Simulation summary

r²SCAN predicts that Ti substituting for V (6-fold site) in V2AlO4 (space group Imma) (1 in 8) has an a of 5.808 angstrom, a b of 5.761 angstrom, a unit-cell parameter c of 8.654 angstrom, an average bond length at the dopant site (6 nearest neighbors) of 2.042 angstrom and a relative change in volume per atom of 0.615 %.
LDA predicts that GeSc2Te4 (space group I-4m2) has an a of 5.755 angstrom, a unit-cell parameter c of 11.40 angstrom, a theoretical density of 5.918 g/cc, an average distance from each atom to its closest neighbor of 2.852 angstrom and an average bond length from Te to its 4 closest atoms of 2.871 angstrom.
PBEsol predicts that Cl substituting for Se in MgCdSe2 (space group I-42d) (1 in 16) has an a of 6.042 angstrom, a unit-cell parameter c of 12.05 angstrom, an average bond length at the dopant site (4 nearest neighbors) of 2.742 angstrom and a relative change in volume per atom of 1.194 %.
As measured, NaTaO3 (Pnma) has a density of 7.127 g/cm³ (single crystal). PBEsol gives sodium tantalum oxide (space group R3c, no. 161) an a of 5.492 angstrom, a unit-cell parameter c of 13.61 angstrom, a theoretical density of 7.058 g/cc, an average distance from each atom to its closest neighbor of 2.039 angstrom and a shortest interatomic distance d_min of 1.948 angstrom.
PBEsol predicts that Ti2CN (space group R-3m, no. 166) has an a of 3.001 angstrom and a unit-cell parameter c of 14.76 angstrom.
Experimentally, AlAs (F-43m) has a density of 3.73 g/cm³ (300 K). PBEsol gives wurtzite aluminium arsenide an a of 4.011 angstrom, a unit-cell parameter c of 6.591 angstrom, a theoretical density of 3.685 g/cc, an average distance from each atom to its closest neighbor of 2.459 angstrom and a shortest interatomic distance d_min of 2.459 angstrom.
PBE gives a Se_P center (site 3 of 4) in Al2InP2As (space group Cm, no. 8) (with 25% selenium) an a of 21.73 angstrom, a b of 4.036 angstrom, a unit-cell parameter c of 7.105 angstrom, an average bond length at the dopant site (4 nearest neighbors) of 2.655 angstrom and a relative change in volume per atom of 3.540 %.
rev-vdW-DF2 gives ordered GeS0.5Se0.5 (space group P21/m, no. 11) an a of 4.363 angstrom, a b of 3.790 angstrom, a unit-cell parameter c of 10.79 angstrom, a theoretical density of 4.769 g/cc, an average distance from each atom to its closest neighbor of 2.493 angstrom and an angle β between the conventional lattice vectors a and c of 90.53 deg.
PBE predicts that a Ta_Mo center in ordered W0.5Mo0.5O3 (space group P4mm, no. 99) (1 in every 4 substituted) has an a of 5.348 angstrom, a unit-cell parameter c of 4.077 angstrom, an average bond length at the dopant site (5 nearest neighbors) of 1.940 angstrom and a relative change in volume per atom of 0.603 %.
PBEsol predicts that H substituting for O (site 3 of 5) in In2GeSiO7 (space group Cm) (1 in 21) has an a of 6.599 angstrom, a b of 8.889 angstrom, a unit-cell parameter c of 4.897 angstrom, an average bond length at the dopant site (2 nearest neighbors) of 1.896 angstrom and a relative change in volume per atom of 2.274 %.
PBEsol gives a Nb_Ti center in cubic barium titanium oxide (1 in every 8 substituted) an a of 3.998 angstrom, an average bond length at the dopant site (6 nearest neighbors) of 1.997 angstrom and a relative change in volume per atom of 1.012 %.
PBE gives RuCo (space group P-3m1) an a of 2.656 angstrom, a unit-cell parameter c of 8.182 angstrom, a theoretical density of 10.63 g/cc, an average distance from each atom to its closest neighbor of 2.514 angstrom and a shortest interatomic distance d_min of 2.454 angstrom.
PBEsol predicts that a Si_Ga center (next to 2 As and 2 P) in Ga2Al2As3P (space group Pm, no. 6) (1 in every 8 substituted) has an a of 6.492 angstrom, a b of 3.960 angstrom, a unit-cell parameter c of 6.876 angstrom, an average bond length at the dopant site (4 nearest neighbors) of 2.364 angstrom and a relative change in volume per atom of -0.223 %.
PBEsol predicts that an Au_Cd center (next to 1 S and 3 Se) in Cd2Zn2S3Se (space group P3m1, no. 156) (1 in every 8 substituted) has an a of 3.939 angstrom, a unit-cell parameter c of 13.30 angstrom and a relative change in volume per atom of -1.041 %.
LDA gives HfTaNb2N4 (space group Pmm2, no. 25) an a of 2.967 angstrom, a b of 5.453 angstrom and a unit-cell parameter c of 5.143 angstrom.
PBE predicts that CuZnH3 (space group Pm-3m) has an a of 3.525 angstrom, a theoretical density of 5.002 g/cc, an average distance from each atom to its closest neighbor of 1.909 angstrom and an average bond length from Cu to its 12 closest atoms of 2.493 angstrom.
PBE gives a Hf_Nb center in NbVO5 (space group P1, no. 1) (1 in every 4 substituted) an a of 3.762 angstrom, a b of 3.988 angstrom, a unit-cell parameter c of 6.559 angstrom, an average bond length at the dopant site (4 nearest neighbors) of 2.022 angstrom and a relative change in volume per atom of -0.328 %.
PBEsol gives Ni substituting for Co (site 6 of 7) in Co7Cu3 (space group Amm2) (14.3% Ni) an a of 4.020 angstrom, a b of 2.456 angstrom, a unit-cell parameter c of 21.57 angstrom, an average bond length at the dopant site (12 nearest neighbors) of 2.478 angstrom and a relative change in volume per atom of 0.023 %.
PBE+D3(BJ) gives a Bi_Te center in WMoSe2Te2 (space group P-6m2, no. 187) (25% Bi doping, +1.2% biaxial strain in the (0001) plane) an a of 3.416 angstrom, a unit-cell parameter c of 13.44 angstrom, an average bond length at the dopant site (3 nearest neighbors) of 2.948 angstrom and a relative change in volume per atom of 1.606 %.
PBEsol predicts that a Ge_Si center (site 1 of 2) in LaSi2NbO8 (space group I-4m2, no. 119) (1 in every 8 substituted) has an a of 6.898 angstrom, a unit-cell parameter c of 6.010 angstrom and a relative change in volume per atom of 1.034 %.
PBE gives an Au_Zn center (site 1 of 2) in CdZn2In2O6 (space group R3m, no. 160) (1 in every 8 substituted) an a of 3.518 angstrom, a unit-cell parameter c of 43.56 angstrom, an average bond length at the dopant site (4 nearest neighbors) of 2.230 angstrom and a relative change in volume per atom of 1.204 %.
r²SCAN+D3(BJ) gives an I_S center (site 2 of 6) in ordered SnS1.5Se0.5 (space group P3m1, no. 156) (with 16.7% iodine) an a of 3.759 angstrom, a unit-cell parameter c of 24.78 angstrom, an average bond length at the dopant site (3 nearest neighbors) of 3.090 angstrom and a relative change in volume per atom of 6.362 %.
PBE gives YMnAs2 (space group P4/nmm, no. 129) an a of 3.860 angstrom, a unit-cell parameter c of 9.969 angstrom, a theoretical density of 6.566 g/cc, an average distance from each atom to its closest neighbor of 2.652 angstrom and a shortest interatomic distance d_min of 2.452 angstrom.
PBEsol gives a Zr_Ti center in Ba2TiSnO6 (space group Amm2, no. 38) (1 in every 4 substituted) an a of 8.131 angstrom, a b of 5.809 angstrom, a unit-cell parameter c of 5.817 angstrom, an average bond length at the dopant site (4 nearest neighbors) of 2.079 angstrom and a relative change in volume per atom of 1.260 %.
LDA predicts that a sheet of WSe2 has an a of 3.254 angstrom and a thickness excluding van der Waals radii of 3.341 angstrom.
PBE gives a Zn_Al center in beta-AlGaO3 (with 16.7% zinc) an a of 12.38 angstrom, a b of 3.046 angstrom, a unit-cell parameter c of 5.785 angstrom, an average bond length at the dopant site (4 nearest neighbors) of 1.939 angstrom and a relative change in volume per atom of 1.823 %.
PBE+D3(BJ) predicts that a Sb_Te center in WMoS3Te (space group P3m1, no. 156) (1 in every 4 substituted) has an a of 3.212 angstrom, a unit-cell parameter c of 12.55 angstrom, an average bond length at the dopant site (3 nearest neighbors) of 2.792 angstrom and a relative change in volume per atom of -0.641 %.
When GaSe (phase not stated) is measured, the density is 5 g/cm³. PBE predicts that gallium(II) selenide (space group P63/mmc, no. 194) has an a of 3.827 angstrom, a unit-cell parameter c of 6.756 angstrom, a theoretical density of 5.763 g/cc, an average distance from each atom to its closest neighbor of 2.781 angstrom and a shortest interatomic distance d_min of 2.781 angstrom.
rev-vdW-DF2 gives P substituting for Se in GeSe2 (space group P-3m1) (12.5% P) an a of 3.822 angstrom, a unit-cell parameter c of 5.802 angstrom, an average bond length at the dopant site (3 nearest neighbors) of 2.478 angstrom and a relative change in volume per atom of 1.716 %.
When MoAl12 (Im-3) is measured, a = 7.582 Å (cubic) and the density is 3.28 g/cm³ (pycnometric). PBEsol predicts that MoAl12 (space group Im-3, no. 204) has an a of 7.541 angstrom, a theoretical density of 3.250 g/cc, an average distance from each atom to its closest neighbor of 2.715 angstrom and a shortest interatomic distance d_min of 2.715 angstrom.
PBE gives MgZn2O3 (space group Cm, no. 8) an a of 11.94 angstrom, a b of 3.297 angstrom and a unit-cell parameter c of 7.745 angstrom.
PBEsol gives Ti-site vanadium in ordered Hf0.75Ti0.25N (space group Pm-3m, no. 221) (1 in every 4 substituted) an a of 4.431 angstrom, an average bond length at the dopant site (6 nearest neighbors) of 2.225 angstrom and a relative change in volume per atom of -0.341 %.